First-principles data

| compound | space group | system | theory | result |
|---|---|---|---|---|
| Hf3MoAs6 | Pmc21 | - | r2SCAN+rVV10 | formation energy per atom -0.7 eV per atom |
| Mg3IrO6 | No. 14 | - | r²SCAN | bulk elastic modulus 151 GPa |
| Sc3N (0001) surface | No. 166 | - | r²SCAN | specific surface energy 1.3 J/m^2 |
| Bi2TaO5 | P-1 | - | r2SCAN+rVV10 | formation energy per atom -2.1 eV per atom |
| Ti12Mn12N5 | No. 216 | - | GGA-PBEsol | volumetric mass density 6.49 g/cc; energy relative to competing phases 76 meV atom⁻¹; N(E_F) 0.52 per eV per atom |
| MgAl2Se4 | No. 82 | - | HSE | calculated min. direct gap 3.78 eV; calculated fundamental gap including spin–orbit effects 3.65 eV |
| LiB2C5N | Pnma | - | SCAN | formation energy per atom -0.4 eV per atom |
| CoTcO3 | R3c | (11-20) surface | r²SCAN | E_vac − E_VBM 5.2 eV |
| Ti2ON2 | C2/c | - | r²SCAN | shear modulus μ 109 GPa; Young's modulus 286 GPa |
| CdFeInO4 | No. 74 | - | r2SCAN+U | bulk elastic modulus 156 GPa |
| Ca4TiO5 | No. 12 | - | r²SCAN | calculated band gap 0.0 eV |
| BaSn2As2 | No. 166 | - | r2SCAN+rVV10 | shear modulus μ 32 GPa; Young's modulus 78 GPa |
| Be2SiC2 (100) surface | No. 115 | - | r2SCAN+rVV10 | specific surface energy 2.1 J/m^2 |
| Al4BC | No. 156 | - | r²SCAN | calculated band gap 0.0 eV |
| tungsten triselenide | No. 71 | - | r2SCAN+rVV10 | volumetric mass density 5.67 g/cc; energy relative to competing phases 325 meV atom⁻¹; atomisation energy per atom 4.26 eV per atom |
| Rb3Al3Si20 | No. 223 | - | LAK | calculated min. direct gap 1.20 eV; calculated fundamental gap including spin–orbit effects 1.16 eV |
| IrAsS3 | P1 | - | r2SCAN+rVV10 | volumetric mass density 6.11 g/cc; energy relative to competing phases 48 meV atom⁻¹; atomisation energy per atom 4.36 eV per atom |
| Dy2ScGe2 | No. 127 | - | r²SCAN | average volume per atom 23 A^3/atom |
| HfMnSi | Pnma | (101) surface | r²SCAN | specific surface energy 2.4 J/m^2 |
| MgFe2Ir4Al | No. 141 | - | r²SCAN | shear modulus μ 122 GPa; Young's modulus 311 GPa |
| Cs2RbFe2GaO6 | P21 | - | r²SCAN | maximum local magnetic moment 3.57 μ_B; volume magnetization μ_0M 0.00 T; lowest energy among non-FM spin configurations, referenced to FM -437 meV per magnetic atom |
| Rb8Sr6Lu6SnTe7O42 | P-1 | - | r²SCAN | volumetric mass density 6.78 g/cc; energy relative to competing phases -12 meV atom⁻¹; atomisation energy per atom 4.96 eV per atom |
| ScMoBe4 | No. 194 | - | r²SCAN | bulk elastic modulus 127 GPa |
| FeCoB | No. 127 | - | revTPSS | net magnetic moment μ 1.0 μ_B/atom |